According to DFT-PBEsol, tristrontium diarsenide in P-3m1 has a hole mass (harmonic mean over directions) of 0.254 m_e, a shear modulus (Hill average) of 17.54 GPa, a Young's modulus (Hill average) of 45.30 GPa, an elastic constant C11 of 67.87 GPa, an elastic constant C12 of 31.02 GPa and an elastic constant C13 of 29.45 GPa.
According to DFT-PBEsol, Be$_{2}$CdHgS$_{4}$ in I-4 has a hole mass (harmonic mean over directions) of 0.498 m_e, a shear modulus (Hill average) of 34.43 GPa, a Young's modulus (Hill average) of 89.90 GPa, an elastic constant C11 of 114.3 GPa and an elastic constant C12 of 64.71 GPa.
At the SOGGA level, Cd$_{4}$BeSeTe$_{4}$ in I-4m2 shows a hole mass (harmonic mean over directions) of 0.184 m_e.
According to TM, Zn2SnGeN4 in Pc has a hole mass (harmonic mean over directions) of 0.360 m_e.
At the AM05 level, CaAgSbO$_{4}$ in I-4 shows a hole mass (harmonic mean over directions) of 5.688 m_e.
At the SCAN+rVV10 level, CaCd$_{2}$ZnS$_{4}$ in R3m (remark: doubtful: the cell isn't fully relaxed) shows a hole mass (harmonic mean over directions) of 0.640 m_e.
According to TASK, CsTlPb$_{2}$Cl$_{6}$ in R3 has a hole mass (harmonic mean over directions) of 0.413 m_e.
According to TASK, Rb$_{2}$TlI$_{3}$ in Immm (remark: doubtful) has a hole mass (harmonic mean over directions) of 1.375 m_e.
According to DFT (r2SCAN), ScYN$_{2}$ in Pmm2 has a hole mass (harmonic mean over directions) of 0.370 m_e.
According to PBEsol+D3(BJ), cubic perovskite CsHgF$_{3}$ (-3.6% biaxial strain in (111), no Poisson relaxation) (remark: doubtful) has a hole mass (harmonic mean over directions) of 0.724 m_e.
At the DFT (LDA) level, BiAsTe$_{3}$ in Cm shows a hole mass (harmonic mean over directions) of 0.182 m_e.
According to DFT (r2SCAN), SnAs$_{2}$Se$_{4}$ in R-3m has a hole mass (harmonic mean over directions) of 0.234 m_e.
At the MS-PBEl level, potassium gallium disulfide in I4/mcm shows a hole mass (harmonic mean over directions) of 1.009 m_e.
According to DFT (r2SCAN), Mg4SnSiO8 in F-43m (remark: doubtful) has a hole mass (harmonic mean over directions) of 3.500 m_e.
At the PBEsol+D3(BJ) level, RbIF$_{2}$ in P6$_{3}$/mmc shows a hole mass (harmonic mean over directions) of 1.360 m_e, an elastic constant C11 of 27.89 GPa, an elastic constant C12 of 16.18 GPa, an elastic constant C13 of 18.81 GPa and an elastic constant C33 of 30.98 GPa.
At the DFT (r2SCAN) level, Zn$_{2}$Ge$_{2}$P$_{2}$SbAs in P1 shows a hole mass (harmonic mean over directions) of 0.142 m_e, a highest zone-centre vibration of the computed cell of 363.8 cm⁻¹ and an energy of mixing from ZnGePAs and ZnGePSb in the Cc structure of 12.28 meV/atom.
According to DFT (r2SCAN), CaAl2Te2Se2 in Pnc2 (remark: doubtful) has a hole mass (harmonic mean over directions) of 0.752 m_e.
According to DFT (r2SCAN), Cs$_{3}$LaY$_{2}$S$_{6}$ in Cm (remark: doubtful) has a hole mass (harmonic mean over directions) of 0.841 m_e.
According to GLLB-SC, Ba$_{2}$CN$_{2}$I$_{2}$ in C2/m has a hole mass (harmonic mean over directions) of 1.354 m_e.
At the r2SCAN+D3(BJ)-ATM level, Na3ScP2O8 in C2/m shows a hole mass (harmonic mean over directions) of 2.985 m_e.
According to DFT (LDA), NaPSe$_{2}$ in R-3m (remark: doubtful) has a hole mass (harmonic mean over directions) of 0.621 m_e.
At the DFT (r2SCAN) level, HgZn$_{3}$S$_{2}$Se$_{2}$ in Pmm2 shows a hole mass (harmonic mean over directions) of 0.294 m_e.
According to DFT-PBEsol, YAlO3 in P21/m (remark: doubtful) has a hole mass (harmonic mean over directions) of 1.952 m_e.
At the r2SCAN+D4 level, N2IBrCl2 in P-1 (remark: doubtful) shows a hole mass (harmonic mean over directions) of 1.441 m_e.
According to DFT (LDA), ScBiAs$_{2}$O$_{8}$ in Pnc2 has a hole mass (harmonic mean over directions) of 0.893 m_e.
According to TASK, SnSi$_{6}$C$_{7}$ in R3m has a hole mass (harmonic mean over directions) of 0.588 m_e.
At the DFT (r2SCAN) level, Al$_{4}$P$_{2}$AsSb in Pmm2 shows a hole mass (harmonic mean over directions) of 0.367 m_e and a highest zone-centre vibration of the computed cell of 403.8 cm⁻¹.
At the r2SCAN+D4 level, BaBi$_{2}$O$_{4}$ in R-3m shows a hole mass (harmonic mean over directions) of 1.200 m_e.
According to TM, K$_{2}$HSeI in P2$_{1}$/m has a hole mass (harmonic mean over directions) of 1.420 m_e.
At the rev-vdW-DF2 level, Ga$_{2}$Al$_{2}$BP$_{5}$ in R3m shows a hole mass (harmonic mean over directions) of 0.279 m_e.
According to DFT (LDA), barium fluorotitanate in Cmme (remark: doubtful) has a hole mass (harmonic mean over directions) of 3.251 m_e.
According to DFT-PBEsol, CdHgZnTe$_{3}$ in Imm2 (remark: doubtful: the gap is so narrow that the bands may be inverted) has a hole mass (harmonic mean over directions) of 0.059 m_e.